DFT results

- LiHTe (space group P2_1/m): r²SCAN50+SOC (remark: doubtful: it relaxed to a cell whose proportions differ from the given one's by over 8%) computed direct gap E_g,dir 4.976 eV
- Cu2S (space group P43212): DFT-r2SCAN computed direct gap E_g,dir 1.114 eV [experiment: Cu2S (γ): smallest direct gap 1.83 eV (film, 300 K, transmission and reflection)]
- cubic SrTiO3 (space group Pm-3m), +2.25% shear strain between [110] and [001]: DFT-r2SCAN computed direct gap E_g,dir 2.526 eV [experiment: unstrained SrTiO3 (cubic perovskite, Pm-3m): smallest direct gap 3.75 eV (Γ-Γ)]
- ZrSe3 (space group P21/m), +1.5% biaxial strain in the (001) plane: HSE06+D3(BJ) computed direct gap E_g,dir 1.271 eV, total energy per atom referenced to zero strain 4.383 meV per atom, mean in-plane stress (negative in compression) 2.021 GPa
- CuCdAlS3 (copper cadmium aluminum sulfide) (space group Cm), +2% biaxial strain in the (001) plane: DFT-HSE06 computed direct gap E_g,dir 1.904 eV, total energy per atom referenced to zero strain 4.840 meV per atom, mean in-plane stress (negative in compression) 1.844 GPa
- RbLi2YCl6 (space group R-3), +1.8% shear strain between [0001] and [1-100]: TASK computed direct gap E_g,dir 7.074 eV
- Al5P4As (space group R3m), on the lattice of Ga5P4As: B1WC computed direct gap E_g,dir 3.163 eV
- YIn2GaN4 (yttrium indium gallium nitride) (space group Pm): r²SCAN0 computed direct gap E_g,dir 2.680 eV
- Bi2Ti4O11 (space group C2/m): TASK computed direct gap E_g,dir 3.425 eV
- K5H4F (space group R-3m), +1.2% shear strain between [0001] and [11-20]: DFT-HSE06 computed direct gap E_g,dir 4.745 eV, total energy per atom referenced to zero strain 0.127 meV per atom, shear stress 0.154 GPa
- HP-Bi2O3, -1.6% biaxial strain in the (10-10) plane: DFT (LDA) computed direct gap E_g,dir 1.341 eV [experiment: unstrained Bi2O3 (β, tetragonal, P-421c): band gap 2.58 eV]
- C2F6S (space group P2_1/m): DD-r²SCANH computed direct gap E_g,dir 9.870 eV